First-principles data

According to r2SCAN+rVV10, La4As2S9 in Pbcn, no. 60 has an As–S nearest-neighbor distance of 2.24 Å and a La–S nearest-neighbor distance of 2.86 Å.